Compound & System & Method & Remark & Smallest-magnitude principal value of the ¹⁷⁷Hf hyperfine tensor [MHz] & Hafnium-177 hyperfine interaction tensor eigenvalue with the middle absolute value [MHz] & ¹⁷⁷Hf A-tensor eigenvalue of largest magnitude [MHz] \\
\hline
m-hafnium oxide & ruthenium substituting for hafnium (Ru_{Hf}), charge 0, spin 1, about C1 symmetry, nucleus: Hf with 7 O at 2.04 to 2.22 Å, 3.16 Å from the atom with the most spin & DFT-HSE06 & hardly checked against measurements for such a metal; the isotropic part lacks core polarization & 8.53 & 9.04 & 10.4 \\